DFT results

formula  system  method  remark  result
O vacancy with added N near the amorphous Al2O3/amorphous In3GaZn2O8 interface  2.6 Å into the a-In3GaZn2O8 from interface 1  r²SCAN  one site in one model; the glass itself may hold the carrier; the defect moves or rebonds away from this site; includes a wider rearrangement of the stack; the same calculation in HSE06 missed its lab check  +4/-1 CTL referenced to the VBM of amorphous In3GaZn2O8 0.84 eV
Zn_Hf near the a-HfO2/a-In3GaZn2O8 interface  0.9 Å from interface 2 in a-HfO2, coordinated by 8 O  HSE  one site in one model; a metastable level; this method missed its lab check  -1/-2 CTL referenced to the VBM of amorphous In3GaZn2O8 1.34 eV; EC − Et (-1/-2, a-In3GaZn2O8) 0.92 eV; -1/-2 CTL referenced to the VBM of amorphous HfO2 1.30 eV; EC − Et (-1/-2, a-HfO2) 4.26 eV